r²SCAN gives H_i near the HfO₂/GaAs(001) interface with Ga termination (2.5 Å into the GaAs from interface 2, the lower cation-terminated (001) face of GaAs against HfO2, bonded to 1 As at charge +1, bonded to 1 Ga at charge -1) (remark: one site in one model; the same calculation in HSE06 missed its lab check) an E(+1/-1) − EV, with EV of GaAs of 0.49 eV.
HSE gives an interfacial As-vacancy–2H complex at the Al₂O₃/GaAs(001) interface with As termination (interface 1 (Al₂O₃ on the upper As-terminated GaAs(001) face), 0.7 Å into the GaAs) (remark: one site in one model; one charge is only metastable; this method missed its lab check) an E(0/-1) − EV, with EV of GaAs of -0.06 eV.